Calculated properties

Task: estimate the DFT (LDA) result for Ti4CN3 [C2/m] (-0.8% [100] uniaxial strain).
Answer: cell volume per atom 9.3 Å³ per atom

Task: estimate the PET-OMat-S (machine-learned potential) result for ordered Hf0.5Ti0.5GeO4 [C2/m] ((010)-plane biaxial strain: +2%).
Answer: strain-induced change in total energy 8.608 meV/atom and avg. in-plane stress (+ = tension) 6.155 GPa